## PbSr3S4 (space group No. 221)
PET-OMAD-S (machine-learned potential) results
average volume per atom: 26.4 Å^3/atom

## Cd4S2TeSe (space group No. 119)
TM results
average DOS within approximately ±0.4 eV of the Fermi level: 0.232 states/eV per atom